DFT results

1. Ge dangling bond (backed by three O) with Al in place of the Ge near the interface of GeO2 on Ge(001), within non-crystalline GeO2, 3.6 Å from interface no. 2: DFT-r2SCAN (remark: one site in one model; shallow levels aren't counted; includes a wider rearrangement of the stack) q for all E_F within the Ge band gap 0.00 e
2. V_O near the SiO2/Ge(001) interface, 0.4 Å deep on the Ge side of interface 2, 2 Ge bonds at the site: DFT-r2SCAN (remark: one site in one model; shallow levels aren't counted) q for all E_F within the Ge band gap 0.00 e
3. interstitial H near the interface of HfO2 on Ge(001), 3.9 Å into the Ge from interface 1, the upper (001) face of Ge against HfO2, bonded to 1 Ge at charge +1, bonded to 1 Ge at charge -1: DFT-HSE06 (remark: one site in one model; shallow levels aren't counted; includes a wider rearrangement of the stack; its depth differs with its charge) q for all E_F within the Ge band gap 1 e